First-principles data

Calculations on an isolated neutral Cl–La atom pair (lowest electronic state found, spin-unrestricted) with scalar-relativistic r2SCAN yield a N↑ − N↓ at 1.5 Å separation of 2, a N↑ − N↓ at 1.6 Å separation of 2, a N↑ − N↓ at 1.8 Å separation of 0.00, a N↑ − N↓ at 2 Å separation of 2 and a N↑ − N↓ at 2.2 Å separation of 2.

Calculations on an isolated pair of neutral N and Sb atoms (lowest electronic state found, spin-unrestricted) with scalar-relativistic r2SCAN yield a N↑ − N↓ at 1 Å separation of 2, a N↑ − N↓ at 1.1 Å separation of 0.00, a N↑ − N↓ at 1.2 Å separation of 0.00, a N↑ − N↓ at 1.3 Å separation of 0.00, a N↑ − N↓ at 1.4 Å separation of 0.00 and a N↑ − N↓ at 1.5 Å separation of 0.00.

With scalar-relativistic LDA, we obtain for an isolated neutral Y–La atom pair (lowest electronic state found, spin-unrestricted) (remark: unlike r2SCAN's) a N↑ − N↓ at 1 Å separation of 0.00.

With scalar-relativistic CCSD(T), we obtain for an isolated pair of neutral Be and Hg atoms (lowest electronic state found, spin-unrestricted) (remark: unlike r2SCAN's) a N↑ − N↓ at 0.9 Å separation of 0.00, a N↑ − N↓ at 1 Å separation of 0.00, a N↑ − N↓ at 1.1 Å separation of 0.00, a N↑ − N↓ at 1.2 Å separation of 0.00, a N↑ − N↓ at 1.3 Å separation of 0.00 and a N↑ − N↓ at 1.4 Å separation of 0.00.

With scalar-relativistic CCSD(T), we obtain for an isolated pair of neutral Zn and In atoms (lowest electronic state found, spin-unrestricted) (remark: unlike r2SCAN's) a N↑ − N↓ at 1.5 Å separation of 1.

Calculations on an isolated neutral Zr–Ta atom pair (lowest electronic state found, spin-unrestricted) with scalar-relativistic r2SCAN (remark: spin-contaminated, so the true ground state's may differ) yield a N↑ − N↓ at 1.8 Å separation of 1 and a N↑ − N↓ at 2 Å separation of 1.

Calculations on an isolated pair of neutral K and Ca atoms (lowest electronic state found, spin-unrestricted) with scalar-relativistic LDA (remark: unlike r2SCAN's) yield a N↑ − N↓ at 0.25 Å separation of 1 and a N↑ − N↓ at 0.7 Å separation of 1.

Calculations on an isolated neutral B–Se atom pair (lowest electronic state found, spin-unrestricted) with scalar-relativistic r2SCAN yield a N↑ − N↓ at 1.4 Å separation of 1 and a N↑ − N↓ at 1.5 Å separation of 1.

With scalar-relativistic LDA, we obtain for an isolated pair of neutral Y and Mo atoms (lowest electronic state found, spin-unrestricted) (remark: unlike r2SCAN's) a N↑ − N↓ at 0.35 Å separation of 3.

Calculations on an isolated neutral K–Te atom pair (lowest electronic state found, spin-unrestricted) with scalar-relativistic MP2 (remark: unlike r2SCAN's) yield a N↑ − N↓ at 0.25 Å separation of 3 and a N↑ − N↓ at 0.4 Å separation of 3.

Calculations on an isolated neutral Fe–Ga atom pair (lowest electronic state found, spin-unrestricted) with scalar-relativistic MP2 (remark: unlike r2SCAN's) yield a N↑ − N↓ at 1.2 Å separation of 1, a N↑ − N↓ at 1.3 Å separation of 1, a N↑ − N↓ at 1.4 Å separation of 1 and a N↑ − N↓ at 1.5 Å separation of 1.

With scalar-relativistic ωB97M-V, we obtain for an isolated neutral Sn–Ba atom pair (lowest electronic state found, spin-unrestricted) (remark: unlike r2SCAN's) a N↑ − N↓ at 0.6 Å separation of 4.